DFT results

formula & symmetry & theory & stiffness matrix element C33 [GPa] & stiffness matrix element C44 [GPa] & Poisson's ratio (Hill) & longitudinal wave velocity of the polycrystalline aggregate [km/s] & speed of sound (shear waves, polycrystal) [km/s] & elastic Debye temperature θ$_D$ [K] \\
\hline
InCuMg$_2$S$_4$ & #121 & r²SCAN & 84.20 & 33.58 & 0.343 & 5.367 & 2.624 & 313.7 \\